Calculated properties

[r2SCAN+rVV10] melt-quenched amorphous HfO2-Al2O3-ZrO2 (19.8 mol% ZrO2 and 9.9 mol% Al2O3, balance HfO2) (remark: a learned potential made the glass): Cahill-Pohl minimum thermal conductivity at 300 K = 1.0 W/(m K), Cahill-Pohl minimum thermal conductivity at high temperature = 1.2 W/(m K), longitudinal speed of sound = 5.26 km/s, transverse speed of sound = 2.78 km/s